Computed values

[r2SCAN] orthorhombic Hf0.5Zr0.5O2 MIM capacitor with (111)-oriented TiN electrodes, 5.6 added O atoms per nm² and one Hf replaced by La, defect density 6.3×10¹³ cm⁻², site with O coordination number 7 in orthorhombic-phase Hf0.5Zr0.5O2, 7.7 Å from the outer plane of the electrode at interface 1 (remark: one site in one model; not checked against measurements): formation energy at the electrode's Fermi level (against double hcp La and hcp Hf) = 0.40 eV